Simulation summary

amorphous-phase InGaZnO$_{4}$, In atom (bonded to 6 O; 3.64 Å from the defect) at an O vacancy holding one H (charge -1; as H on metal; the missing O was bonded to 2 In and 1 Zn; nearest metals In at 1.9 Å, Zn at 2.2 Å, In at 2.2 Å, Ga at 3.3 Å and Ga at 3.6 Å) by LAK on r2SCAN geometries (remark: such values missed their lab check, which had only other elements; a learned potential made the glass; it may ionize in a larger cell; metals trap two of the electrons, and in HSE06 such forms are almost never as stable as charge +1; includes a lasting rearrangement of the glass) => QCC C_Q for In-115 -200 MHz
amorphous InGaZnO_x (In/Ga/Zn molar ratio 2/1/3), In atom (bonded to 5 O; to 6 O without the defect; 2.59 Å from the defect) at an O vacancy holding one H (charge -1; as H on metal; the missing O was bonded to 2 In and 2 Zn; nearest metals Zn at 1.9 Å, In at 1.9 Å, Zn at 2.3 Å, In at 2.6 Å and Zn at 3.7 Å) by r²SCAN (remark: such values missed their lab check, which had only other elements; a learned potential made the glass; it may ionize in a larger cell; metals trap two of the electrons, and in HSE06 such forms are almost never as stable as charge +1) => QCC C_Q for In-115 -206 MHz, electric-field-gradient (EFG) asymmetry η 0.07
amorphous In-Ga-Zn oxide (In:Ga:Zn = 10:1:1), In atom (bonded to 5 O at 2.03 to 2.29 Å), defect-free, quenched sample 2 by HSE06 on r2SCAN geometries (remark: such values missed their lab check, which had only other elements; a learned potential made the glass) => QCC C_Q for In-115 242 MHz
amorphous In-Ga-Zn oxide (In:Ga:Zn = 2:1:1), In atom (bonded to 5 O; 3.40 Å from the defect) at interstitial H (charge -1; as H on metal; nearest metals In at 1.7 Å, In at 2.1 Å, Zn at 2.5 Å, In at 3.2 Å and In at 3.4 Å) by HSE06 on r2SCAN geometries (remark: such values missed their lab check, which had only other elements; a learned potential made the glass; usually not the lowest form at this charge; includes a lasting rearrangement of the glass) => QCC C_Q for In-115 128 MHz
amorphous In-Ga-Zn oxide (In:Ga:Zn = 3:2:1), In atom (bonded to 6 O at 2.05 to 2.27 Å), defect-free, quenched sample 1 by HSE06 on r2SCAN geometries (remark: such values missed their lab check, which had only other elements; a learned potential made the glass) => QCC C_Q for In-115 214 MHz
amorphous InGaZnO_x (In/Ga/Zn molar ratio 5/1/3), In atom (bonded to 5 O; 3.78 Å from the defect) at an O vacancy (charge +2; the missing O was bonded to 3 In and 1 Zn; nearest metals In at 2.3 Å, In at 2.3 Å, Zn at 2.6 Å, In at 2.6 Å and In at 3.7 Å) by r²SCAN (remark: such values missed their lab check, which had only other elements; a learned potential made the glass; the sign means little, as η is near 1) => QCC C_Q for In-115 124 MHz, electric-field-gradient (EFG) asymmetry η 0.93
indium gallium oxide (amorphous, 1 In per 2 Ga), In atom (bonded to 5 O; 3.89 Å from the defect) at an O vacancy holding one H (charge -1; as H on metal; the missing O was bonded to 4 In; nearest metals In at 2.0 Å, In at 2.1 Å, In at 2.2 Å, In at 2.8 Å and Ga at 3.3 Å) by HSE06 on r2SCAN geometries (remark: such values missed their lab check, which had only other elements; a learned potential made the glass; metals trap two of the electrons, and in HSE06 such forms are almost never as stable as charge +1) => QCC C_Q for In-115 -142 MHz
indium gallium oxide (amorphous, 2 In per 1 Ga), In atom (bonded to 5 O; 3.12 Å from the defect) at an O vacancy holding one H (charge +1; as H on metal; the missing O was bonded to 2 In and 1 Ga; nearest metals In at 2.0 Å, In at 2.1 Å, Ga at 2.8 Å, In at 3.1 Å and Ga at 3.2 Å) by r²SCAN (remark: such values missed their lab check, which had only other elements; a learned potential made the glass; includes a lasting rearrangement of the glass) => QCC C_Q for In-115 143 MHz, electric-field-gradient (EFG) asymmetry η 0.59
amorphous-phase In$_{2}$O$_{3}$, In atom (bonded to 5 O; to 4 O without the defect; 3.60 Å from the defect) at an O vacancy (charge +2; the missing O was bonded to 4 In; nearest metals In at 2.2 Å, In at 2.3 Å, In at 2.3 Å, In at 2.7 Å and In at 3.6 Å) by LAK on r2SCAN geometries (remark: such values missed their lab check, which had only other elements; a learned potential made the glass; includes a lasting rearrangement of the glass) => QCC C_Q for In-115 -202 MHz
indium zinc oxide (amorphous, 2 In per 1 Zn), In atom (bonded to 5 O; 2.61 Å from the defect) at an O vacancy holding one H (charge +1; as H on metal; the missing O was bonded to 4 In; nearest metals In at 2.1 Å, In at 2.2 Å, In at 2.6 Å, In at 3.0 Å and In at 3.5 Å) by LAK on r2SCAN geometries (remark: such values missed their lab check, which had only other elements; a learned potential made the glass) => QCC C_Q for In-115 249 MHz
amorphous InGaZnO_x (In/Ga/Zn molar ratio 1/1/2), In atom (bonded to 5 O; to 6 O without the defect; 2.22 Å from the defect) at an O vacancy (charge +2; the missing O was bonded to 2 In and 1 Ga; nearest metals In at 2.2 Å, Ga at 2.5 Å, In at 2.5 Å, Zn at 3.4 Å and In at 3.9 Å) by LAK on r2SCAN geometries (remark: such values missed their lab check, which had only other elements; a learned potential made the glass; includes a lasting rearrangement of the glass) => QCC C_Q for In-115 184 MHz
amorphous InGaZnO_x (In/Ga/Zn molar ratio 4/1/1), In atom (bonded to 4 O and 1 H; to 5 O without the defect; 1.94 Å from the defect) at an O vacancy holding two H (charge 0; as two H on metals; the missing O was bonded to 4 In; nearest metals In at 2.2 Å, In at 2.2 Å, In at 2.2 Å, In at 2.3 Å and In at 3.7 Å) by r²SCAN (remark: such values missed their lab check, which had only other elements; a learned potential made the glass; includes a lasting rearrangement of the glass) => QCC C_Q for In-115 264 MHz, electric-field-gradient (EFG) asymmetry η 0.66